HfPtPdZn (space group I-4m2) | r2SCAN | DOS near E_F (about ±0.2 eV): 0.282 states/eV per atom | average Fermi velocity: 3.093 10⁵ m/s | intraband plasma frequency ω_p (isotropic average): 2.245 eV | basal-plane Drude plasma energy ħω_p: 2.664 eV | ħω_p,c: 0.959 eV | direction-averaged ρλ: 44.34 10⁻¹⁶ Ω m²
CSbO3 (space group R-3m) | rVV10 | conduction-band effective mass: 0.38 mₑ
Mo3Ru (space group Immm) | r2SCAN | V/N: 15.2 Å³/atom
Au4AgIn (space group C2/m), -0.8% uniaxial deformation along [001] | r2SCAN | calculated VBM–CBM gap: 0.00 eV
RbAg3Se2 (space group P-3m1) | PBEsol+SOC | calculated direct gap E_g,dir: 1.865 eV
TiTa3V2N6 (space group R32) | r2SCAN+SOC | calculated VBM–CBM gap: 0.00 eV
In5GaAs2P2Sb2 (space group C2) | MACE-MPA-0+D3(BJ) (machine-learned potential) | heat of formation: -0.14 eV/atom
MnZnSi (space group P4/nmm) | r2SCAN (remark: not the ground state) | V/N: 13.8 Å³/atom
TaHfWMo (space group P4mm), lattice fixed to that of TaNbWMo | r2SCAN | ab-plane ρ × λ: 5.104 10⁻¹⁶ Ω m² | ρλ along the c-axis: 5.350 10⁻¹⁶ Ω m²
Mn2NiGe (space group P4/mmm) | r2SCAN | V/N: 13.3 Å³/atom
CuSbSn (space group F-43m) | PBEsol (remark: without LO-TO splitting) | top zone-centre optical mode: 117 cm^-1
Rb2NbSeBr5 (space group I4mm) | PBEsol | V/N: 31.6 Å³/atom